DFT results

underdense amorphous InGaZnO4 of density 5.24 g/cm³, O atom (neighbours Ga at 1.88 Å (which has 4 O), Zn at 1.98 Å (4 O), In at 2.24 Å (7 O); 2.75 Å from the defect) at an O vacancy (charge +1; the missing O was bonded to 1 In, 2 Ga and 1 Zn; nearest metals Ga at 1.8 Å, Ga at 1.9 Å, In at 2.7 Å, Zn at 2.9 Å and Zn at 3.7 Å) / r2SCAN meta-GGA (remark: a learned potential made the glass; this form is never the stable one in HSE06) / s-projected atomic spin population (PAW sphere): 0.003 electrons / spin-up minus spin-down p occupancy of the atom's PAW sphere: 0.061 electrons